ScNiAl2 in Cmcm was studied in DFT-LDA, where its density of states within about 0.2 eV of the Fermi level equals 0.447 states/eV per atom.

Ni was studied in DFT (PBEsol), where its density of states within about 0.2 eV of the Fermi level equals 1.684 states/eV per atom, its mean Fermi velocity equals 2.801 10⁵ m/s, its spin polarisation near the Fermi level equals -80.01 % and its largest spin moment on one atom equals 0.604 μB. As measured, it has an ordered moment of 0.6 μB (fcc, for Ni, 0 K, neutron diffraction).

Bi-IV (biaxial ε_∥ = -2.25%, (010) plane) was studied in mBEEF, where its density of states within about 0.2 eV of the Fermi level equals 0.503 states/eV per atom.

PtCu3Al in Imm2 was studied in HISS, where its density of states within about 0.2 eV of the Fermi level equals 0.237 states/eV per atom.